DFT results

Pd3AuInSn (P3m1) by DFT-HSE06 -> theoretical band gap Eg 0.00 eV